Calculated properties

formula, functional, remark, k_min(300 K) in the Cahill-Pohl model [W/mK], high-temperature k_min from the Cahill model [W/mK], longitudinal acoustic velocity [km/s], S-wave velocity [km/s]
Si0.39B0.45H0.16 glass (1.946 g/cc), r2SCAN+rVV10, a learned potential made the glass, 1.3, 1.6, 7.55, 4.48
"Al2O3-HfO2-Ta2O5 glass (27.6 mol% HfO2 and 4.3 mol% Ta2O5, balance Al2O3)", r2SCAN+rVV10, a learned potential made the glass, 1.3, 1.5, 6.52, 3.56
Al2O3-doped HfO2 glass (3.6 mol% Al2O3), r2SCAN+rVV10, a learned potential made the glass, 0.95, 1.1, 4.96, 2.53
Hf0.51La0.29Sc0.2O0.7N0.7 glass, r2SCAN+rVV10, a learned potential made the glass, 0.83, 0.91, 4.81, 2.44
amorphous Si87Ca13 oxynitride with 43% N, r2SCAN+rVV10, a learned potential made the glass, 1.3, 1.6, 7.44, 4.35
"ZrO2-La2O3-Al2O3-Nb2O5 glass (22.6 mol% La2O3, 18.2 mol% Al2O3 and 5.1 mol% Nb2O5, balance ZrO2)", r2SCAN+rVV10, a learned potential made the glass, 0.98, 1.1, 5.63, 2.91
Se87As13 glass, r2SCAN+rVV10, a learned potential made the glass; its conductivities tend to be high, 0.24, 0.24, 2.04, 1.08
amorphous As39Se61, r2SCAN+rVV10, a learned potential made the glass; its conductivities tend to be high, 0.26, 0.26, 2.16, 1.14
Sc0.46Al0.33La0.21O1.5 glass, r2SCAN+rVV10, a learned potential made the glass, 1.1, 1.3, 6.22, 3.25
Se52Sb26S22 glass, r2SCAN+rVV10, a learned potential made the glass; its conductivities tend to be high, 0.27, 0.27, 2.24, 1.21
Sb57Te28Se15 glass, r2SCAN+rVV10, a learned potential made the glass; its conductivities tend to be high, 0.26, 0.27, 2.34, 1.29
"Ta2O5-TiO2 glass (39.9 mol% Ta2O5, balance TiO2)", r2SCAN+rVV10, a learned potential made the glass, 0.87, 0.95, 4.56, 2.41
amorphous Sn80Si12W8 oxide, r2SCAN+rVV10, a learned potential made the glass, 0.96, 1.1, 5.18, 2.72
Si0.73H0.27 glass (2.090 g/cc), r2SCAN+rVV10, a learned potential made the glass, 1.1, 1.3, 6.89, 3.95
"HfO2-Al2O3-ZrO2 glass (22 mol% Al2O3 and 8.5 mol% ZrO2, balance HfO2)", r2SCAN+rVV10, a learned potential made the glass, 1.0, 1.2, 5.31, 2.81
Si0.42B0.58 glass (2.279 g/cc), r2SCAN+rVV10, a learned potential made the glass, 1.4, 2.0, 8.98, 5.45
"Ga2O3-In2O3-SnO2-ZnO glass (21.3 mol% Ga2O3, 20.6 mol% In2O3 and 17 mol% ZnO, balance SnO2)", r2SCAN+rVV10, a learned potential made the glass, 0.95, 1.1, 5.09, 2.59
amorphous Sn51Ga49 oxide, r2SCAN+rVV10, a learned potential made the glass, 1.0, 1.1, 5.33, 2.79
C0.73H0.27 glass (2.521 g/cc), r2SCAN+rVV10, a learned potential made the glass; the glass is under strong stress, 2.0, 5.0, 13.5, 7.95
Te54Ga26Sb20 glass, r2SCAN+rVV10, a learned potential made the glass; its conductivities tend to be high, 0.28, 0.28, 2.49, 1.39
amorphous Si20In13Te67, r2SCAN+rVV10, a learned potential made the glass; its conductivities tend to be high, 0.24, 0.24, 2.25, 1.23
amorphous Sb37Ga17Te40Se6, r2SCAN+rVV10, a learned potential made the glass; its conductivities tend to be high, 0.27, 0.28, 2.45, 1.33
Hf0.69Si0.31O2 glass, r2SCAN+rVV10, a learned potential made the glass, 0.89, 0.98, 4.63, 2.52
Si0.77Mg0.23O1.04N0.49 glass, r2SCAN+rVV10, a learned potential made the glass, 1.3, 1.7, 7.36, 4.24